Task: estimate the one-shot HSE06 on r2SCAN+rVV10 orbitals and geometries result for a freestanding HfO2 membrane with (001) faces and 4 cation layers, derived from the polar oIII polymorph (Pca2_1) (polar axis along c, 1×2 supercell, 1 O²⁻ transferred from the negative to the positive surface per 52 Å²) (remark: not checked against measurements).
Answer: parent bulk phase energy with the monoclinic (P21/c) bulk set to zero 71.9 meV per cation